Calculated properties

formula; space group; case; theory; remark; electron affinity [eV]
cesium lanthanum copper selenide CsLa₂CuSe₄; Cmcm; (001)-oriented surface, CsCuSe termination above Se, from the bulk band edges; DFT-HSE06; -; 2.86
bismuth magnesium vanadium oxide BiMg₂VO₆; Cmcm; (010)-oriented surface, 2 O termination above V, from the bulk band edges; DFT-HSE06; -; 4.59
stannite-type SnFeCu₂Se₄ (110) surface; -; a half-occupied layer of Se termination above 2 Cu, from the bulk band edges; DFT-r2SCAN; -; 5.04
tetragonal CoMg₂H₅ (101) surface; -; Mg₂H₃ termination above 2 H, from the bulk band edges; DFT-r2SCAN; -; 2.72
Na2S2O7; P-1; (100) surface, ending in half a plane of O over half a plane of O and O, from the bulk band edges; DFT-HSE06; -; 2.26
orthorhombic antiperovskite Ba₃SiO (100) surface; -; 2 Ba termination above Si, from the bulk band edges; DFT-HSE06; The ionisation energy lies outside the usual range, so it may be wrong; 1.05
barium calcium bismuth oxide Ba₂Ca₂Bi₂O; I4/mmm; (001)-oriented surface, Ba termination above Bi, from the bulk band edges; r2SCAN+rVV10; -; 2.19
hexagonal SrNiO3; P63/mmc; (10-10) surface, ending in Sr over O, from the bulk band edges; r2SCAN+U; -; 2.91